First-principles data

[PET-OMat-S (machine-learned potential)] LaCuPt₄ in Cmmm, No. 65: average volume per atom = 18.3 Å^3/atom